{"compound": "orthorhombic Pca2₁ HfO2", "system": "(101) film at -3% biaxial strain, lowest unconstrained path found for polarization reversal in 32 formula units", "method": "HSE06 on r²SCAN+rVV10 geometries", "remark": "not checked against measurements; the path passes a structure below both polar states; the saddle is unconfirmed; its saddle is one of uniform reversal", "switching barrier [meV per formula unit]": 5.6}